ωB97X-D3(BJ) run on gas-phase ligand exchange Ti(N(CH3)2)4 + Al(CH3)2Cl → Ti(N(CH3)2)3Cl + Al(N(CH3)2)(CH3)2 finished: new Ti–Cl bond length in the first product = 2.28 Å, Mayer bond order (MBO) of the newly formed Ti–Cl bond in the first product = 0.99, Hirshfeld charge of Ti in the first product = 0.45 e, newly formed Al–N bond distance in product 2 = 1.78 Å, Al–N Mayer bond order in the second product (new bond) = 1.14, Hirshfeld charge on Al in the second product = 0.57 e
ωB97X-D3(BJ) run on first-order saddle point on the gas-phase protolysis pathway from Ti(CH₃)Cl₃ + HI to Ti(CH₃)Cl₂I + HCl, singlet path finished: d(Ti–Cl) of the breaking bond = 2.42 Å, Mayer bond order of the breaking Ti–Cl bond = 0.72, d(H–I) of the breaking bond = 1.76 Å, Mayer bond order of the breaking H–I bond = 0.63, bond-forming Ti···I distance = 2.84 Å, Mayer bond order of the incipient Ti···I bond = 0.61
ωB97X-D3(BJ) run on encounter complex in the gas-phase protolytic reaction of Ti(CH₃)(NH₂)Cl₂ with NH₃ yielding Ti(CH₃)(NH₂)₂Cl and HCl, singlet finished: Ti-Cl internuclear distance for the bond broken in going from reactants to products = 2.26 Å, Ti-Cl Mayer bond order (bond broken by the reaction) = 0.98, H-N internuclear distance for the bond broken in going from reactants to products = 1.02 Å, H-N Mayer bond order (bond broken by the reaction) = 0.96, r_Ti–N (bond formed during the reaction) = 2.31 Å, Mayer bond order of the Ti–N bond formed in the reaction = 0.35
ωB97X-D3(BJ) run on precursor complex in the gas-phase ligand metathesis of Ti(CH₃)Cl₃ with SiH₃N(CH₃)₂ yielding Ti(N(CH₃)₂)(CH₃)Cl₂ and SiH₃Cl, singlet finished: Ti-Cl internuclear distance for the bond broken in going from reactants to products = 2.22 Å, Ti-Cl Mayer bond order (bond broken by the reaction) = 1.05, Si-N internuclear distance for the bond broken in going from reactants to products = 1.78 Å, Si-N Mayer bond order (bond broken by the reaction) = 0.88, r_Ti–N (bond formed during the reaction) = 2.45 Å, Mayer bond order of the Ti–N bond formed in the reaction = 0.24